Computed values

C14H12CoN2O10 (P-1), at 8 GPa by LDA+U -> total magnetic moment per atom 0.00 μB per atom
TeO2Cl2 (Fdd2) by LDA -> calculated smallest direct gap 1.788 eV
ZrPt2In (P4_2/mmc) by HSE06 -> N(E) within ~0.4 eV of EF 0.455 states/eV per atom
TiNbCo2Cu (Ama2) by GAM -> average volume per atom 13.8 Å3/atom
ScNi2Ga7 (I4/mmm) by SevenNet-0 (machine-learned potential) -> average volume per atom 16.2 Å3/atom
InGaAl5Sb7 (R3m) by r2SCAN -> length of lattice vector a 4.400 Å, cell parameter along the c axis 75.52 Å, crystal density 4.609 g/cm³, average nearest-neighbor distance 2.679 Å
Ce2PdPt5Al4 (Cmmm) by PET-OMat-S (machine-learned potential) -> lowest zone-center optical phonon frequency (negative if imaginary) -32.54 cm⁻¹
Cs2I3BrF2 (I4mm) by HISS -> average volume per atom 38.1 Å3/atom
BaSnZrTiO6 (P4mm) by r²SCANh -> calculated smallest direct gap 3.164 eV
Sc3RuGa2Zn3 (P-62m) by r2SCAN -> bulk modulus K 96 GPa
Dy2CuGa (P4/mmm), -0.75% uniaxial strain along [001] by LDA+U (remark: not the ground state) -> N(E) within ~0.2 eV of EF 0.864 states/eV per atom, mean Fermi velocity ⟨vF⟩ 2.680 10⁵ m/s, spin polarisation of the electronic states near the Fermi level 13.94 %, max. atomic spin moment ms 5.022 μ_B
NbVSe4 (Pm) by rVV10 (remark: without LO-TO splitting) -> top zone-centre optical mode 292 cm⁻¹
Cu4Ag3In3Sn2 (R3m) by PET-OMat-S (machine-learned potential) -> average volume per atom 20.5 Å3/atom
Ta2NiSi2 (P4/mbm) by PET-OMat-S (machine-learned potential) -> bulk modulus K 197 GPa
KBe2BO3Br2 (R32) by r2SCAN -> calculated E_gap 5.47 eV
Y2Co3RuGe4 (P-4m2) by r2SCAN -> crystal density 7.647 g/cm³, average nearest-neighbor distance 2.502 Å, length of lattice vector a 4.054 Å, cell parameter along the c axis 9.858 Å, mean bond length between the Y site and its 22 nearest neighbours 3.372 Å
CaMg2As2O8 (R-3) by LAK (remark: doubtful: it includes the strain energy of another functional's geometry) -> formation energy -2.33 eV per atom
Fe3GeO4 (I-42m), on the lattice of Cu3GeO4 by HSE06 -> total magnetic moment per atom 1.31 μB per atom
AlCu5 (P2/m) by SevenNet-l3i5 (machine-learned potential) -> average volume per atom 12.3 Å3/atom
Mg4Pt2GaSn (P-6m2), +0.5% uniaxial strain along [1-100] by PBEsol -> N(E) within ~0.2 eV of EF 0.185 states/eV per atom, ΔE vs. the undeformed cell 0.140 meV/atom, uniaxial stress σ (positive in tension) 0.501 GPa
Fe2C (I4/mcm), at 12 GPa by BEEF-vdW -> average volume per atom 8.5 Å3/atom
LaCdPS (R-3m) by PBEsol -> polycrystalline shear modulus in the Voigt-Reuss-Hill approximation 28.54 GPa, E_Hill 74.85 GPa, c11 106.5 GPa, c12 54.70 GPa, c13 44.25 GPa
V3TeSe5 (Cm), on the lattice of Ta3TeSe5 by HSE06+D3(BJ) -> total magnetic moment per atom 0.40 μB per atom
Ga2Al2BSb5 (R3m) by PBEsol -> average volume per atom 26.7 Å3/atom